r2SCAN+rVV10 run on methylated a-SiO2 slab modeling SiOCH, bearing 2.8 Si-CH3 groups and 1.4 OH groups per nm², full inhibitor layer of bis(dimethylamino)dimethylsilane (bound by SiMe2(NMe2)2 + H* → SiC4H12N* + C2H7N), surface cell area 1.45 nm², 0.7 molecules nm⁻² (remark: another form might fill its gaps; one patch of a glass that a learned potential made; the slab may have a lower form) finished: mean d_Si-O at the adsorbate-surface interface = 1.64 angstrom, mean net Bader charge of the largest adsorbed fragment per molecule = 0.87 e, Δμ_z of the cell relative to the uninhibited surface, with z along the outward normal and positive meaning positive end outward = 0.16 e Å